Computed values

## MgZnSe₂ in R3̄m, under biaxial strain of -3.6% in the (101̄0) plane
SCAN+rVV10 results
volume: 18.6 Å³/atom

## Ag₂CdGeSe₂Te₂ in C2, uniaxial [010] strain of +1%
LDA results
volume: 27.8 Å³/atom

## HfTi₃Sn₈ in P422
optPBE-vdW results
volume: 23.8 Å³/atom

## CaLaAuGa in F4̄3m
HSE06 results
volume: 25.9 Å³/atom

## SrPbSeO₆ in P312
r2SCAN results
volume: 14.3 Å³/atom

## ZnPbP2 in I-42d
rev-vdW-DF2+U results
volume: 24.2 Å³/atom

## La₆Sb₃Se₂S in C2/m
TM results
volume: 30.7 Å³/atom

## AgCuHgSnTe₄ in I4̄, 2 GPa
r2SCAN results
volume: 30.8 Å³/atom